{"formula": "CoNi₃Si₈", "sg": "No. 47", "xc": "revPBE", "remark": "doubtful", "density of states within about 0.4 eV of the Fermi level [states/eV per atom]": 0.206}